{"formula": "PtTe₅", "sg": "No. 164", "xc": "r2SCAN+rVV10", "density [g cm⁻³]": 8.07, "energy above the convex hull of competing phases [meV/atom]": 58, "cohesive energy per atom [eV atom⁻¹]": 3.26, "N(EF) [per eV per atom]": 0.23}
{"formula": "PdCdAs", "sg": "No. 216", "case": "(210) surface plane", "xc": "r2SCAN", "surface energy per unit area [J/m^2]": 0.65}
{"formula": "Mg₂Ni₃O₈", "sg": "No. 12", "case": "(201) surface plane, non-spin-polarized", "xc": "r2SCAN+U", "surface energy per unit area [J/m^2]": 1.75}
{"formula": "benitoite-type BaSi₄O₉", "xc": "HSE06", "magnetic moment [μB/atom]": 0.00}
{"formula": "TiRe₄N₃", "sg": "No. 194", "case": "(0001) surface plane", "xc": "r2SCAN", "surface energy per unit area [J/m^2]": 1.43}
{"formula": "LiLa₂O₂(AsO₄)", "sg": "No. 2", "xc": "r2SCAN", "magnetic moment [μB/atom]": 0.00}
{"formula": "BaY₄Ga₂Te₄", "sg": "No. 194", "xc": "r2SCAN", "V/N [Å³ per atom]": 28.8}
{"formula": "LuWB₄", "sg": "No. 55", "xc": "HSE06", "theoretical Eg (direct) [eV]": 0.57}
{"formula": "NbReSe₄", "sg": "No. 51", "case": "temperature: 300", "xc": "r2SCAN+rVV10", "max. principal κL (300 K, BTE, r2SCAN) [W/(m K)]": 36.09, "lattice contribution to the thermal conductivity at 300 K (directional average, single isotope per element, r2SCAN + BTE) [W/(m K)]": 24.88, "fractional four-phonon contribution to the inverse lifetime of heat-carrying phonons at 300 K from Boltzmann transport theory at the r2SCAN level [%]": 2.6, "MFP below which phonons contribute 50% of κ_lat at 300 K (r²SCAN, BTE) [nm]": 113.4, "lattice thermal conductivity along the a axis at 300 K from the Boltzmann transport equation with r2SCAN [W/(m K)]": 2.44, "BTE-calculated b-direction phonon thermal conductivity κph at 300 K in r2SCAN [W/(m K)]": 36.09}
{"formula": "Cs₂SnSb₂", "sg": "No. 72", "xc": "r2SCAN+rVV10", "V/N [Å³ per atom]": 46.5}
{"formula": "L21 Rh₂MnAl", "xc": "r2SCAN", "rigidity modulus [GPa]": 94, "elastic modulus [GPa]": 243}
{"formula": "CsBr₂Cl₅", "sg": "No. 2", "xc": "r2SCAN+rVV10", "V/N [Å³ per atom]": 30.0}
{"formula": "AgCuZn₂Au₂Si₂Te₈", "sg": "No. 81", "case": "temperature: 300", "xc": "r2SCAN", "lattice contribution to the thermal conductivity at 300 K (directional average, single isotope per element, r2SCAN + BTE) [W/(m K)]": 0.59, "fractional four-phonon contribution to the inverse lifetime of heat-carrying phonons at 300 K from Boltzmann transport theory at the r2SCAN level [%]": 22.8, "MFP below which phonons contribute 50% of κ_lat at 300 K (r²SCAN, BTE) [nm]": 30.1}
{"formula": "BaSrBiInO₆", "sg": "No. 4", "case": "wavelength: 580, thickness: 500, diameter: 5, bias: 0, gap: HSE06, bands: semilocal, shift: -0.62", "xc": "HSE06, with r2SCAN's spin-orbit correction and a shift set by hand", "remark": "with an input set by hand", "theoretical band gap energy Eg of the photodiode material [eV]": 1.24}
{"formula": "Ti₂V₄O₉", "sg": "No. 165", "xc": "r2SCAN+U", "rigidity modulus [GPa]": 96, "elastic modulus [GPa]": 250}
{"formula": "Fe2CoRh", "sg": "Fm-3m", "case": "(211) surface", "xc": "r2SCAN", "surface energy per unit area [J/m^2]": 2.51}
{"formula": "AlBN2", "sg": "I-42d", "xc": "r2SCAN", "high-frequency dielectric constant ε∞ (r2SCAN)": 4.51}
{"formula": "sphene (calcium titanosilicate)", "sg": "No. 15", "xc": "r2SCAN with independent particles and HSE06's gap, at long wavelengths", "IPA birefringence Δn(0) in the static limit": 0.157, "index of refraction n(λ → ∞) at the independent-particle level": 1.94, "lab value": "refractive index = 1.907 (sphene (titanite), at 589 nm, middle principal value); CaTiSiO5 (sphene (titanite), P21/c): size of the birefringence = 0.12 (single crystal, at 589 nm)"}
{"formula": "Ca6N3IBr2", "sg": "P-3m1", "xc": "r2SCAN", "V/N [Å³ per atom]": 21.1}
{"formula": "Al₂BiAs", "sg": "No. 122", "case": "(110) surface plane", "xc": "r2SCAN+rVV10", "ionisation energy [eV]": 5.01}
{"formula": "Ba3Sc2Ir2O12", "sg": "Pn-3m", "case": "(100) surface", "xc": "r2SCAN", "work function Φ [eV]": 4.14}
{"formula": "Nb₂Be₁₇", "sg": "No. 166", "xc": "PBEsol", "magnetic moment [μB/atom]": 0.00}
{"formula": "Ta₂ZnGa₅", "sg": "No. 115", "xc": "r2SCAN", "V/N [Å³ per atom]": 15.5}
{"formula": "Ge₃Sb₄", "sg": "No. 166", "xc": "r2SCAN", "spin polarization of the current (negative for minority spin) [%]": 0.00, "min. plasma freq. over all directions [eV]": 5.74, "largest principal plasma frequency [eV]": 6.05, "ρ × λ [10⁻¹⁶ Ω m²]": 14.3, "best-axis resistivity scaling figure of merit ρ0 × λ [10⁻¹⁶ Ω m²]": 13.8, "worst-axis ρλ product [10⁻¹⁶ Ω m²]": 15.5}
{"formula": "CsInO2", "sg": "Pnma", "xc": "r2SCAN", "highest AO figure of merit for longitudinal acoustic waves [10⁻¹⁵ s³/kg]": 5.21, "maximum Brillouin figure of merit n⁷p²/(ρv) [10⁻⁹ m² s/kg]": 106.6}
{"formula": "Ca4CrRhV2O12", "sg": "P-1", "xc": "r2SCAN+U", "magnetic moment [μB/atom]": 0.00}
{"formula": "NiAs-type scandium monotelluride", "case": "wavelength: 633, thickness: 10", "xc": "r2SCAN+rVV10", "minimum plasma energy over polarizations [eV]": 2.76, "median-to-maximum ratio of the plasma frequencies along the three principal axes": 0.71, "optical reflectivity at a wavelength of 633 nm [%]": 28, "LSPR quality factor −ε′/ε″ (λ = 633 nm)": 0.00, "lightness in CIE L*a*b* colour space": 55, "a*": 7}
{"formula": "Zr3SeS5", "sg": "P31m", "xc": "r2SCAN, of the electrons alone, at long wavelengths", "double refraction": 0.871, "refractive index": 2.915}
{"formula": "Cu₂InAlSeS₃", "sg": "No. 1", "xc": "DD-RSH-CAM with spin-orbit coupling", "theoretical band gap [eV]": 2.49}
{"formula": "PbSnTe2", "sg": "R-3m", "xc": "r2SCAN+rVV10", "density [g cm⁻³]": 7.31, "cohesive energy per atom [eV atom⁻¹]": 3.28}
{"formula": "Ac2O3", "sg": "C2/m", "case": "temperature: 300", "xc": "r2SCAN", "c-axis lattice thermal conductivity at 300 K from the Boltzmann transport equation with r2SCAN [W/(m K)]": 1.42}
{"formula": "Hg4Ni4OF13", "sg": "F-43m", "xc": "r2SCAN", "width of the transparency window above the lowest plasmon [eV]": 0.12, "energy width of the hyperbolic regime [eV]": 0.00, "metric chroma (C*)": 5, "lightness in CIE L*a*b* colour space": 33, "a*": -3, "b*": 4}